Calculated properties

HSE gives orthorhombic NbRh5 [Cmmm] (remark: without LO-TO splitting) a maximum zone-center phonon frequency (no LO-TO splitting) of 264 cm-1.

PET-MAD-S 1.6 (machine-learned potential) predicts that monoclinic CaOCl [C2/m] (remark: without LO-TO splitting) has a maximum zone-center phonon frequency (no LO-TO splitting) of 845 cm-1.

GGA-PBEsol gives Cu2InAlS2Se2 [C2] (remark: without LO-TO splitting) a maximum zone-center phonon frequency (no LO-TO splitting) of 405 cm-1.

r2SCAN+rVV10 predicts that Sn2Ge3SeTe4 [R3m] (-1.6% biaxial strain in the (11-20) plane) (remark: without LO-TO splitting) has a maximum zone-center phonon frequency (no LO-TO splitting) of 178 cm-1.

GGA-PBEsol gives CaAlGa3O7 [P1] (+1% uniaxial strain along [010]) (remark: without LO-TO splitting) a maximum zone-center phonon frequency (no LO-TO splitting) of 852 cm-1.

MACE-MPA-0 (machine-learned potential) gives rhombohedral MgHgZn3Se5 [R3m] (remark: without LO-TO splitting) a maximum zone-center phonon frequency (no LO-TO splitting) of 296 cm-1.

MACE-MPA-0 (machine-learned potential) predicts that tetragonal VFe2 [I4/mmm] (remark: without LO-TO splitting) has a maximum zone-center phonon frequency (no LO-TO splitting) of 220 cm-1.

SevenNet-0 (machine-learned potential) predicts that YNi2Ge [P63/mmc] (remark: without LO-TO splitting) has a maximum zone-center phonon frequency (no LO-TO splitting) of 226 cm-1.

GGA-PBEsol predicts that trigonal Li2BaCaSb2 [P-3m1] (remark: without LO-TO splitting) has a maximum zone-center phonon frequency (no LO-TO splitting) of 368 cm-1.

HSE predicts that trigonal MgHg2Zn3Te6 [P3m1] (-1.2% uniaxial strain along [0001]) (remark: without LO-TO splitting) has a maximum zone-center phonon frequency (no LO-TO splitting) of 277 cm-1.

HSE gives LaMn2Ga2 [I4/mmm] (remark: not the ground state; without LO-TO splitting) a maximum zone-center phonon frequency (no LO-TO splitting) of 203 cm-1.

PET-OMat-S (machine-learned potential) predicts that AgCuZnSiSe4 [I-4] (remark: without LO-TO splitting) has a maximum zone-center phonon frequency (no LO-TO splitting) of 367 cm-1.

GGA-PBEsol predicts that orthorhombic SiSnO4 [Cmmm] (remark: without LO-TO splitting) has a maximum zone-center phonon frequency (no LO-TO splitting) of 826 cm-1.

GGA-PBEsol predicts that Sr2PtAl [R3m] (-2% uniaxial strain along [11-20]) (remark: without LO-TO splitting) has a maximum zone-center phonon frequency (no LO-TO splitting) of 309 cm-1.

r²SCAN gives Cs2AgAuTiS4 [C222] (at 1.5 GPa) (remark: without LO-TO splitting) a maximum zone-center phonon frequency (no LO-TO splitting) of 408 cm-1.

PET-OMat-S (machine-learned potential) gives orthorhombic AgNiIn2Bi2 [F222] (remark: without LO-TO splitting) a maximum zone-center phonon frequency (no LO-TO splitting) of 141 cm-1.

r²SCAN predicts that rhombohedral Zn6HgS6Se [R3m] (remark: without LO-TO splitting) has a maximum zone-center phonon frequency (no LO-TO splitting) of 338 cm-1.

SevenNet-0 (machine-learned potential) gives orthorhombic Y2Fe2Ga [Immm] (on the lattice of Y2Ru2Ga) (remark: without LO-TO splitting) a maximum zone-center phonon frequency (no LO-TO splitting) of 212 cm-1.

r²SCAN predicts that B20 PtAl [P213] (+1.2% uniaxial strain along [111]) (remark: without LO-TO splitting) has a maximum zone-center phonon frequency (no LO-TO splitting) of 340 cm-1.

PET-OMat-S (machine-learned potential) gives tetragonal IrPtCu2 [P4mm] (remark: without LO-TO splitting) a maximum zone-center phonon frequency (no LO-TO splitting) of 233 cm-1.

GGA-PBEsol gives orthorhombic Ba2Zn4Al2SiGe [Amm2] (-0.75% uniaxial strain along [001]) (remark: without LO-TO splitting) a maximum zone-center phonon frequency (no LO-TO splitting) of 342 cm-1.

HISS gives tetragonal PtPdPb4 [P4/mmm] (remark: without LO-TO splitting) a maximum zone-center phonon frequency (no LO-TO splitting) of 119 cm-1.

GGA-PBEsol predicts that rhombohedral Ba2AuCu [R3m] (remark: without LO-TO splitting) has a maximum zone-center phonon frequency (no LO-TO splitting) of 148 cm-1.

GGA-PBEsol gives open-framework Si (Si24) [Cmcm] (-0.5% biaxial strain in the (010) plane) (remark: without LO-TO splitting) a maximum zone-center phonon frequency (no LO-TO splitting) of 533 cm-1. In the lab, unstrained Si (Fd-3m) shows a highest zone-centre phonon of 520 cm⁻¹ (Raman scattering).